First-principles data

* tetragonal lanthanum monoantimonide (#123), (110) surface plane, 17.5-Å-thick slab: r2SCAN (remark: doubtful) work function 3.4 eV